First-principles data

ZnTe | r2SCAN+D3 | highest vibrational frequency at Γ including longitudinal-transverse optical splitting: 208 cm⁻¹ | longitudinal-optical (LO) phonon frequency at the Brillouin zone center: 208 cm⁻¹ [lab value: zone-centre LO phonon 206 cm⁻¹ (zincblende, single crystal, 298 K, Raman scattering)]
GaP | r2SCAN+D4 | highest vibrational frequency at Γ including longitudinal-transverse optical splitting: 401 cm⁻¹ | longitudinal-optical (LO) phonon frequency at the Brillouin zone center: 401 cm⁻¹ [lab value: zone-centre LO phonon 402 cm⁻¹ (300 K)]
barium hexaferrite (BaFe12O19) | r2SCAN+D3 (remark: D3 may have made this false; with HSE06's ε∞) | highest vibrational frequency at Γ including longitudinal-transverse optical splitting: 729 cm⁻¹
covellite CuS [P63/mmc] | RPBE (remark: the same as without the splitting, since it is a metal in RPBE) | highest vibrational frequency at Γ including longitudinal-transverse optical splitting: 418 cm⁻¹
t-Na3PS4 | r2SCAN+rVV10 | highest vibrational frequency at Γ including longitudinal-transverse optical splitting: 563 cm⁻¹
ZrSnS3 [Pnma] | r2SCAN+rVV10, harmonic | highest vibrational frequency at Γ including longitudinal-transverse optical splitting: 339 cm⁻¹
ZnMn2O4 [I41/amd] | r2SCAN+U, harmonic (remark: with Born charges and ε∞ in PBEsol+U) | highest vibrational frequency at Γ including longitudinal-transverse optical splitting: 690 cm⁻¹
NaCl-type YbS | PBEsol (remark: the same as without the splitting, since it is a metal in PBEsol) | highest vibrational frequency at Γ including longitudinal-transverse optical splitting: 241 cm⁻¹ [lab value: zone-centre LO phonon 272 cm⁻¹ (IR)]
wolframite-type MgWO4 [P2/c] | r2SCAN, harmonic | highest vibrational frequency at Γ including longitudinal-transverse optical splitting: 924 cm⁻¹
rocksalt EuS | AM05 (remark: the same as without the splitting, since it is a metal in AM05) | highest vibrational frequency at Γ including longitudinal-transverse optical splitting: 216 cm⁻¹ [lab value: zone-centre LO phonon 278 cm⁻¹ (cubic, 2 K, IR measurement)]
LiF [Fm-3m] | PBE+D3 | highest vibrational frequency at Γ including longitudinal-transverse optical splitting: 646 cm⁻¹ | longitudinal-optical (LO) phonon frequency at the Brillouin zone center: 646 cm⁻¹ [lab value: zone-centre LO phonon 659 cm⁻¹ (NaCl type)]
rutile MgF2 [P42/mnm] | revPBE+D3 | highest vibrational frequency at Γ including longitudinal-transverse optical splitting: 599 cm⁻¹
Co3O4 [Fd-3m] | PBE0 | highest vibrational frequency at Γ including longitudinal-transverse optical splitting: 747 cm⁻¹
corundum-type Mg4Ta2O9 | r2SCAN+rVV10 | highest vibrational frequency at Γ including longitudinal-transverse optical splitting: 822 cm⁻¹
spinel ZnGa2O4 | r2SCAN | highest vibrational frequency at Γ including longitudinal-transverse optical splitting: 709 cm⁻¹
SiP2O7 [Pa-3] | PBEsol, harmonic, on the crystal relaxed again in that | highest vibrational frequency at Γ including longitudinal-transverse optical splitting: 1328 cm⁻¹